Formula	Symmetry	Theory	Aggregate shear-wave velocity V_S [km/s]	θ_D from the mean sound velocity [K]
LuAl2N3	#44	DFT-PBEsol	3.275	474.8
BaSrAu4Ag2Zn4	#12	PET-OMat-S (machine-learned potential)	1.445	172.4
YScAl2N4	P2/m	DFT-PBEsol	5.170	779.4
Cu2ZnSnSeS3	#8	MACE-MPA-0 (machine-learned potential)	2.212	266.8
CoPtB2	#38	DFT-PBEsol	2.592	416.7
Ga5Al3P8	R3m	DFT-PBEsol	3.798	460.9
EuLaZn3In	#156	DFT-HSE06	1.901	212.9
Cu4Zn2Si2Se5S3	#1	PET-OMAD-S (machine-learned potential)	2.521	312.3
InAl2P2As	#119	DFT-PBEsol	3.234	378.3
Zn2Hg2SSe2Te	#25	DFT-PBEsol	1.706	192.9
MgZn2Hg2Te5	Imm2	DFT-PBEsol	1.607	169.9
LuScTa2O8	#5	DFT-PBEsol	2.884	428.5
Ta4Ge3P	#5	DFT-PBEsol	2.362	307.4
B2NP	#31	DFT-HSE06	8.235	1317
MgZn3STe3	Amm2	DFT-PBEsol	1.998	222.6
CsZnCuSe2	#67	DFT-PBEsol	1.462	163.1
La3AgO6	#10	DFT-PBEsol	2.586	349.5
CsRbAlGaS4	#5	PET-OMAD-S (machine-learned potential)	1.560	168.4
ReSn4	I4/mmm	DFT-r2SCAN	2.239	253.9
GaAl3P3Sb	P3m1	DFT-HSE06	3.642	426.9
Pt2Ag3Au3	#69	DFT-PBEsol	1.528	203.2
Tl2In2Br5Cl	#1	PET-OMAD-S (machine-learned potential)	0.910	93.98
LuCuOS	#67	DFT-PBEsol	2.121	287.0
HfNb3Sn2	#38	MACE-MPA-0 (machine-learned potential)	2.495	307.3